Calculated properties

Cd2Hg2ZnS5 (#8) was studied in PBEsol, where its volume per atom equals 23.7 Å³/atom.